Relaxed structures from a DFT study of B on Ga's site at the Sb core of the 30° Shockley partial in GaSb (F-43m)

They can include metastable forms and reference structures, such as a clean host or a free molecule. Learned potentials proposed many of the starting structures, and made any amorphous part.

The defect in the dipole's cell (BGa287Sb288), relaxed in r2SCAN:
576
Lattice="23.1983 -21.2788 1.0439 21.9976 21.2788 -0.9209 0 0 17.3492" pbc="T T T"
Sb 13.518 10.174 -0.385
Ga 31.074 11.053 -0.319
Sb 18.603 6.634 -0.195
Sb 26.129 6.622 -0.166
Ga 21.115 7.512 -0.162
Ga 28.623 7.501 -0.224
Sb 21.091 10.168 -0.176
Sb 28.591 10.153 -0.231
Ga 23.599 11.05 -0.172
Ga 16.043 11.051 -0.247
Sb 16.075 13.716 -0.219
Ga 26.108 14.592 -0.167
Sb 23.707 3.083 -0.077
Ga 18.665 3.98 -0.12
Ga 26.2 3.97 -0.106
Sb 23.606 13.707 -0.134
Ga 18.6 14.596 -0.145
Sb 26.184 17.246 -0.068
Sb 18.671 17.254 -0.057
Ga 21.196 18.154 -0.029
Ga 16.456 0.443 0.074
Ga 23.826 0.431 0.053
Sb 14.012 -0.494 0.181
Ga 29.063 -3.098 0.264
Sb 31.693 -7.504 0.434
Sb 34.23 -3.878 0.433
Ga 13.949 -3.152 0.361
Ga 11.58 -6.773 0.55
Ga 34.212 -6.565 0.536
Sb 9.076 -7.597 0.631
Sb 11.484 -4.145 0.726
Ga 6.687 -3.129 0.783
Ga 36.779 -3.036 0.927
Sb 6.662 -0.453 0.954
Ga 4.223 0.481 1.057
Sb 44.601 -0.457 1.18
Ga 42.125 0.447 1.244
Sb 4.572 3.121 1.309
Sb 36.938 -0.39 1.404
Ga 7.133 3.969 1.387
Sb 7.183 6.635 1.486
Ga 37.317 4.058 1.619
Sb 37.352 6.698 1.655
Ga 9.716 7.496 1.696
Sb 12.319 2.974 1.843
Sb 34.832 3.218 1.823
Ga 32.361 7.559 1.795
Sb 32.341 10.197 1.821
Ga 12.257 11.095 1.755
Sb 14.796 6.604 1.866
Sb 29.887 6.631 1.934
Sb 17.308 10.164 1.934
Ga 27.366 11.069 1.946
Ga 14.832 3.933 1.953
Ga 29.947 3.976 2.003
Sb 22.381 6.634 2.015
Ga 17.317 7.5 1.958
Ga 24.885 7.518 2.004
Sb 24.863 10.177 1.991
Ga 19.825 11.048 1.989
Sb 19.845 13.708 2.026
Sb 27.38 13.732 1.976
Ga 22.357 14.595 2.043
Sb 10.365 -0.952 2.123
Sb 32.521 -0.438 2.131
Sb 19.944 3.095 2.07
Sb 27.462 3.086 2.065
Ga 22.447 3.978 2.078
Sb 22.419 17.252 2.131
Ga 24.928 18.148 2.106
Sb 25.129 -0.456 2.212
Ga 20.099 0.446 2.247
Ga 27.622 0.432 2.168
Ga 22.767 -17.265 2.348
Sb 17.614 -0.449 2.298
Ga 12.683 0.349 2.299
Sb 20.264 -18.165 2.38
Sb 22.832 -14.609 2.429
Ga 25.343 -13.724 2.442
Ga 22.827 -6.641 2.441
Sb 22.763 -3.987 2.372
Ga 17.755 -3.102 2.394
Ga 25.268 -3.108 2.375
Ga 17.847 -13.706 2.493
Sb 17.852 -11.057 2.519
Sb 25.367 -11.066 2.473
Ga 20.35 -10.176 2.473
Ga 27.884 -10.189 2.521
Sb 20.326 -7.523 2.456
Sb 27.876 -7.529 2.494
Ga 15.312 -6.661 2.536
Sb 15.275 -4.008 2.481
Sb 30.352 -3.981 2.477
Ga 32.864 -3.055 2.529
Ga 30.393 -6.641 2.576
B 10.337 -3.259 2.585
Sb 32.942 -11.101 2.688
Ga 12.849 -10.23 2.658
Sb 12.837 -7.589 2.692
Sb 35.48 -7.503 2.74
Ga 34.811 0.705 2.659
Ga 7.885 -6.655 2.812
Sb 8.119 -3.993 2.828
Ga 38.014 -6.654 2.981
Ga 8.147 0.371 3.03
Sb 38.072 -3.992 3.069
Ga 40.622 -3.126 3.165
Sb 3.049 -0.461 3.221
Ga 0.578 0.457 3.286
Sb 40.892 -0.47 3.399
Ga 38.425 0.396 3.501
Sb 8.454 3.015 3.527
Sb 38.539 3.089 3.731
Ga 36.11 7.561 3.846
Ga 10.998 3.875 3.932
Sb 10.996 6.566 3.895
Ga 33.626 4.169 3.983
Sb 33.589 6.776 3.976
Ga 13.514 7.495 4.007
Sb 13.519 10.175 3.951
Ga 31.095 11.053 4.013
Sb 18.599 6.631 4.143
Ga 28.636 7.518 4.107
Sb 28.601 10.17 4.104
Ga 16.041 11.059 4.09
Sb 16.065 13.727 4.122
Sb 16.148 3.089 4.164
Sb 31.209 3.089 4.156
Ga 18.664 3.976 4.216
Ga 26.205 3.971 4.228
Sb 26.142 6.626 4.169
Ga 21.112 7.512 4.175
Sb 21.094 10.169 4.157
Ga 23.603 11.055 4.161
Sb 23.621 13.713 4.194
Ga 18.59 14.597 4.198
Ga 26.127 14.603 4.158
Sb 26.231 17.259 4.21
Ga 31.277 0.407 4.31
Sb 23.713 3.088 4.257
Sb 18.651 17.256 4.293
Ga 21.172 18.153 4.313
Sb 28.805 -0.457 4.392
Sb 21.394 -0.449 4.401
Ga 16.303 0.45 4.437
Ga 23.88 0.437 4.374
Sb 23.999 -18.159 4.511
Ga 26.522 -17.261 4.527
Ga 21.502 -3.102 4.532
Ga 19.022 -17.27 4.569
Sb 19.082 -14.612 4.643
Sb 26.594 -14.604 4.615
Ga 21.582 -13.723 4.607
Sb 21.597 -11.065 4.64
Ga 24.103 -10.182 4.638
Sb 24.085 -7.526 4.62
Ga 26.597 -6.651 4.647
Ga 19.072 -6.644 4.626
Sb 19.01 -3.991 4.563
Sb 26.539 -3.996 4.569
Sb 11.406 -3.897 4.593
Ga 13.948 -3.124 4.599
Ga 29.047 -3.102 4.609
Sb 13.808 -0.475 4.567
Ga 29.12 -13.729 4.682
Sb 29.157 -11.064 4.704
Ga 16.603 -10.179 4.698
Sb 16.58 -7.531 4.69
Sb 14.117 -11.084 4.795
Ga 31.683 -10.18 4.827
Sb 31.699 -7.503 4.77
Ga 11.521 -6.592 4.79
Sb 34.249 -3.88 4.768
Ga 34.221 -6.566 4.869
Sb 9.076 -7.576 4.966
Ga 6.769 -3.148 5.037
Ga 36.822 -3.08 5.244
Sb 6.904 -0.481 5.232
Ga 34.901 0.699 5.173
Ga 4.408 0.454 5.338
Sb 44.512 -0.457 5.553
Ga 42.034 0.45 5.634
Sb 4.599 3.109 5.63
Sb 37.186 -0.46 5.688
Ga 7.149 3.96 5.682
Sb 7.195 6.631 5.799
Ga 37.344 4.064 5.917
Sb 37.362 6.702 5.991
Ga 9.724 7.494 6.024
Sb 34.875 3.198 6.072
Ga 12.258 11.098 6.09
Sb 12.325 3.029 6.196
Sb 14.801 6.621 6.208
Ga 32.353 7.577 6.178
Sb 32.338 10.214 6.179
Ga 14.85 3.955 6.299
Ga 29.938 3.984 6.302
Sb 22.377 6.625 6.349
Sb 29.88 6.64 6.272
Ga 17.323 7.51 6.295
Ga 24.878 7.503 6.336
Sb 17.313 10.171 6.268
Sb 24.844 10.157 6.327
Ga 27.343 11.034 6.285
Ga 19.832 11.05 6.323
Sb 27.333 13.684 6.32
Sb 32.748 -0.38 6.411
Sb 19.945 3.092 6.404
Sb 27.455 3.087 6.405
Ga 22.446 3.971 6.414
Sb 19.856 13.709 6.356
Ga 22.37 14.598 6.371
Sb 22.447 17.255 6.444
Ga 24.966 18.156 6.406
Ga 20.123 0.442 6.543
Sb 17.643 -0.453 6.567
Sb 25.093 -0.458 6.58
Ga 27.572 0.433 6.551
Sb 20.247 -18.162 6.725
Ga 22.756 -17.263 6.691
Sb 22.758 -3.988 6.716
Ga 17.713 -3.107 6.702
Ga 25.261 -3.109 6.717
Sb 22.825 -14.606 6.77
Ga 17.854 -13.701 6.826
Ga 25.336 -13.715 6.782
Sb 25.368 -11.058 6.812
Ga 20.349 -10.173 6.814
Sb 20.321 -7.52 6.801
Sb 27.886 -7.518 6.831
Ga 22.822 -6.642 6.783
Sb 15.218 -4.008 6.77
Sb 30.375 -3.958 6.81
Ga 12.571 0.427 6.775
Sb 17.851 -11.052 6.861
Ga 12.835 -10.188 6.942
Ga 27.887 -10.179 6.86
Sb 12.812 -7.536 6.919
Ga 15.307 -6.658 6.853
Ga 30.406 -6.624 6.91
Ga 32.892 -3.016 6.852
Sb 32.945 -11.103 7.022
Ga 10.309 -3.243 7.018
Sb 35.476 -7.501 7.081
Ga 7.826 -6.723 7.159
Sb 7.831 -4.085 7.238
Ga 38.007 -6.649 7.332
Sb 38.053 -3.985 7.437
Ga 40.598 -3.113 7.516
Sb 3.11 -0.451 7.482
Ga 7.943 0.486 7.506
Ga 0.634 0.457 7.563
Sb 10.291 -0.667 7.734
Sb 40.77 -0.449 7.797
Ga 38.282 0.488 7.942
Sb 8.397 3.095 7.89
Sb 38.509 3.149 8.086
Sb 10.987 6.583 8.239
Ga 36.101 7.584 8.173
Ga 10.98 3.897 8.281
Ga 33.641 4.009 8.294
Sb 33.623 6.668 8.3
Ga 13.511 7.505 8.346
Sb 13.52 10.183 8.288
Ga 28.623 7.501 8.449
Sb 28.591 10.153 8.443
Ga 16.048 11.057 8.426
Ga 31.073 11.066 8.355
Sb 16.17 3.091 8.503
Sb 31.175 3.119 8.481
Sb 18.606 6.64 8.479
Sb 26.128 6.621 8.509
Ga 21.117 7.513 8.512
Sb 21.089 10.168 8.497
Ga 23.596 11.047 8.5
Sb 16.079 13.721 8.454
Sb 23.6 13.704 8.536
Ga 18.604 14.599 8.527
Ga 26.1 14.588 8.502
Ga 31.404 0.476 8.553
Sb 23.705 3.082 8.598
Ga 18.672 3.986 8.552
Ga 26.199 3.968 8.568
Sb 26.134 17.244 8.579
Sb 18.678 17.257 8.612
Ga 21.206 18.155 8.635
Sb 28.911 -0.448 8.69
Ga 23.824 0.429 8.729
Ga 16.46 0.454 8.74
Sb 24.014 -18.16 8.837
Ga 26.535 -17.263 8.849
Sb 14.019 -0.477 8.835
Sb 21.332 -0.451 8.753
Ga 19.018 -17.263 8.916
Sb 26.602 -14.607 8.941
Ga 21.578 -13.72 8.949
Sb 18.97 -3.984 8.891
Sb 26.547 -3.987 8.905
Ga 21.471 -3.103 8.864
Ga 29.061 -3.098 8.94
Sb 19.076 -14.605 8.986
Ga 29.13 -13.742 9.007
Sb 21.598 -11.062 8.979
Sb 29.16 -11.073 9.036
Ga 16.584 -10.177 9.035
Ga 24.105 -10.179 8.978
Sb 16.552 -7.525 9.026
Sb 24.091 -7.522 8.958
Ga 19.048 -6.638 8.963
Ga 26.604 -6.644 8.983
Ga 14.024 -3.141 8.973
Sb 14.082 -11.041 9.118
Sb 31.695 -7.504 9.109
Sb 11.611 -4.197 9.113
Sb 34.232 -3.878 9.109
Ga 31.684 -10.183 9.162
Ga 11.605 -6.81 9.159
Ga 34.214 -6.564 9.21
Sb 9.079 -7.581 9.305
Ga 6.619 -3.128 9.428
Ga 36.782 -3.036 9.603
Sb 6.656 -0.451 9.613
Ga 4.221 0.482 9.722
Sb 44.605 -0.456 9.857
Ga 42.128 0.447 9.92
Sb 4.569 3.123 9.98
Sb 36.938 -0.389 10.08
Ga 7.124 3.992 10.051
Sb 7.182 6.652 10.156
Ga 37.313 4.072 10.295
Sb 37.344 6.716 10.331
Ga 9.719 7.5 10.371
Ga 12.26 11.099 10.43
Sb 12.36 3.044 10.515
Sb 34.832 3.223 10.497
Sb 14.812 6.637 10.541
Ga 32.358 7.565 10.468
Sb 32.338 10.203 10.494
Ga 14.865 3.978 10.629
Sb 29.885 6.632 10.608
Ga 17.33 7.519 10.632
Sb 17.314 10.178 10.609
Ga 27.34 11.033 10.62
Sb 10.368 -0.677 10.665
Sb 19.938 3.091 10.746
Sb 27.46 3.084 10.74
Ga 29.946 3.976 10.677
Sb 22.372 6.623 10.69
Ga 24.874 7.502 10.679
Sb 24.842 10.155 10.666
Ga 19.831 11.055 10.663
Sb 19.847 13.713 10.701
Sb 27.333 13.684 10.652
Ga 22.359 14.597 10.717
Sb 32.522 -0.436 10.805
Ga 27.619 0.43 10.843
Ga 22.441 3.969 10.754
Sb 22.415 17.254 10.805
Ga 24.921 18.153 10.779
Sb 25.125 -0.457 10.888
Ga 12.732 0.437 10.948
Ga 20.088 0.442 10.923
Ga 22.769 -17.265 11.022
Sb 22.745 -3.986 11.046
Ga 25.255 -3.11 11.05
Sb 17.599 -0.448 10.973
Sb 20.266 -18.165 11.055
Sb 22.833 -14.609 11.103
Ga 25.345 -13.724 11.116
Sb 25.368 -11.066 11.147
Ga 20.343 -10.171 11.148
Sb 20.315 -7.517 11.131
Ga 22.819 -6.64 11.115
Ga 17.735 -3.102 11.071
Ga 17.843 -13.699 11.168
Sb 17.842 -11.049 11.195
Ga 27.885 -10.19 11.193
Sb 27.877 -7.53 11.168
Ga 15.304 -6.656 11.209
Sb 15.253 -4.003 11.158
Sb 30.353 -3.98 11.152
Ga 32.864 -3.054 11.204
Ga 12.841 -10.206 11.329
Ga 30.394 -6.641 11.25
Ga 10.339 -3.268 11.267
Ga 34.812 0.708 11.333
Sb 32.945 -11.098 11.362
Sb 12.823 -7.563 11.359
Sb 35.484 -7.5 11.415
Ga 7.826 -6.718 11.491
Sb 7.846 -4.075 11.542
Ga 38.019 -6.652 11.656
Sb 38.08 -3.99 11.744
Ga 8.12 0.451 11.672
Ga 40.634 -3.125 11.84
Sb 3.064 -0.458 11.898
Ga 0.589 0.455 11.963
Sb 40.896 -0.469 12.075
Ga 38.428 0.398 12.175
Sb 8.434 3.068 12.205
Sb 38.539 3.093 12.402
Ga 36.103 7.583 12.524
Ga 10.999 3.88 12.609
Sb 10.997 6.572 12.574
Sb 33.587 6.78 12.65
Sb 13.52 10.18 12.628
Ga 33.626 4.172 12.657
Ga 13.516 7.5 12.684
Ga 31.09 11.051 12.689
Sb 16.144 3.087 12.842
Sb 31.209 3.09 12.83
Sb 18.596 6.629 12.818
Sb 26.138 6.621 12.844
Ga 28.633 7.513 12.783
Sb 21.087 10.165 12.834
Sb 28.596 10.163 12.778
Ga 23.595 11.048 12.838
Ga 16.044 11.063 12.767
Sb 16.068 13.73 12.798
Ga 26.114 14.593 12.839
Sb 23.709 3.084 12.933
Ga 18.66 3.972 12.894
Ga 26.201 3.966 12.904
Ga 21.108 7.508 12.851
Sb 23.609 13.706 12.873
Ga 18.594 14.599 12.875
Sb 26.169 17.253 12.915
Ga 31.277 0.408 12.984
Sb 18.659 17.257 12.973
Ga 21.184 18.153 12.997
Sb 21.384 -0.451 13.077
Sb 28.806 -0.457 13.066
Ga 16.276 0.443 13.113
Ga 23.872 0.433 13.05
Sb 24.002 -18.159 13.185
Ga 19.023 -17.268 13.242
Ga 26.523 -17.26 13.201
Sb 18.985 -3.988 13.249
Sb 26.536 -3.998 13.24
Ga 21.484 -3.104 13.211
Sb 13.773 -0.479 13.239
Sb 19.081 -14.61 13.315
Sb 26.596 -14.604 13.289
Ga 21.582 -13.722 13.28
Sb 21.595 -11.064 13.311
Ga 24.103 -10.182 13.312
Sb 24.083 -7.527 13.292
Ga 26.596 -6.653 13.321
Ga 19.063 -6.64 13.304
Ga 13.992 -3.128 13.329
Ga 29.045 -3.103 13.282
Ga 29.12 -13.724 13.357
Sb 29.158 -11.06 13.379
Ga 16.594 -10.172 13.377
Sb 16.568 -7.523 13.369
Sb 31.701 -7.502 13.445
Sb 34.252 -3.879 13.442
Sb 14.102 -11.056 13.478
Ga 31.685 -10.179 13.503
Ga 11.54 -6.646 13.522
Ga 34.223 -6.565 13.544
Sb 9.069 -7.581 13.643
Sb 11.508 -3.982 13.551
Ga 6.678 -3.143 13.757
Ga 34.901 0.701 13.846
Ga 36.825 -3.079 13.917
Sb 6.941 -0.48 13.899
Ga 4.436 0.451 14.018
Sb 44.521 -0.457 14.23
Ga 42.041 0.449 14.309
Sb 4.598 3.111 14.307
Sb 37.187 -0.459 14.361
Ga 7.138 3.98 14.368
Sb 7.192 6.644 14.48
Ga 37.344 4.066 14.588
Sb 34.875 3.199 14.745
Sb 37.361 6.704 14.661
Ga 9.724 7.496 14.703
Ga 12.258 11.098 14.768
Sb 12.31 3.005 14.878
Sb 14.794 6.611 14.885
Sb 29.88 6.638 14.948
Ga 32.354 7.574 14.854
Sb 17.31 10.166 14.944
Sb 32.338 10.211 14.854
Ga 14.836 3.941 14.976
Ga 29.938 3.982 14.977
Sb 22.373 6.622 15.025
Ga 17.317 7.503 14.971
Ga 24.875 7.499 15.011
Sb 24.84 10.152 15.002
Ga 19.829 11.047 15.001
Ga 27.339 11.027 14.96
Sb 19.855 13.706 15.035
Sb 27.326 13.676 14.997
Sb 32.749 -0.379 15.085
Sb 19.941 3.088 15.081
Sb 27.455 3.086 15.08
Ga 22.442 3.968 15.091
Ga 22.368 14.597 15.053
Sb 22.446 17.255 15.142
Ga 24.964 18.156 15.124
Sb 17.629 -0.457 15.243
Ga 20.112 0.439 15.219
Ga 27.572 0.432 15.225
Sb 25.093 -0.459 15.253
Sb 20.249 -18.163 15.398
Ga 22.758 -17.264 15.366
Sb 22.827 -14.607 15.443
Sb 22.758 -3.989 15.387
Ga 17.71 -3.109 15.414
Ga 25.262 -3.111 15.389
Ga 17.854 -13.701 15.499
Ga 25.338 -13.716 15.457
Sb 17.85 -11.052 15.532
Sb 25.368 -11.059 15.485
Ga 20.349 -10.173 15.487
Ga 27.887 -10.181 15.537
Sb 20.32 -7.521 15.473
Sb 27.886 -7.519 15.505
Ga 15.306 -6.655 15.542
Ga 22.822 -6.643 15.456
Sb 15.214 -4.006 15.515
Sb 30.375 -3.958 15.482
Ga 32.893 -3.016 15.525
Ga 12.551 0.398 15.479
Ga 30.407 -6.624 15.583
Sb 32.946 -11.101 15.699
Ga 12.834 -10.182 15.653
Sb 12.811 -7.53 15.665
Sb 35.476 -7.501 15.757
Ga 7.818 -6.736 15.838
Sb 7.812 -4.098 15.913
Ga 10.298 -3.282 15.869
Ga 38.007 -6.649 16.008
Sb 38.053 -3.985 16.112
Ga 40.599 -3.114 16.192
Sb 3.124 -0.45 16.161
Ga 0.644 0.456 16.24
Ga 7.956 0.47 16.201
Sb 10.285 -0.708 16.511
Sb 40.771 -0.45 16.469
Ga 38.283 0.486 16.614
Sb 8.391 3.086 16.559
Sb 38.51 3.146 16.756
Sb 10.983 6.572 16.916
Ga 36.107 7.568 16.85
Ga 10.967 3.883 16.959
Ga 33.642 4.006 16.968
Sb 33.625 6.663 16.975
Ga 13.506 7.494 17.023
Ga 31.405 0.474 17.228
Sb 16.161 3.078 17.178
Sb 31.175 3.118 17.156
Sb 21.336 -0.451 17.425
Sb 28.911 -0.449 17.363
Sb 24.015 -18.161 17.514
Ga 26.536 -17.265 17.528
Ga 21.49 -3.103 17.542
Ga 19.019 -17.266 17.588
Sb 26.601 -14.608 17.618
Ga 21.579 -13.721 17.621
Sb 21.601 -11.064 17.65
Sb 24.093 -7.523 17.63
Ga 19.057 -6.643 17.641
Sb 18.996 -3.989 17.575
Sb 26.55 -3.987 17.576
Sb 19.077 -14.608 17.657
Ga 29.13 -13.743 17.692
Sb 29.159 -11.074 17.716
Ga 16.591 -10.183 17.712
Ga 24.107 -10.18 17.651
Sb 16.562 -7.532 17.704
Ga 26.605 -6.644 17.657
Sb 14.093 -11.06 17.802
Ga 31.682 -10.183 17.839
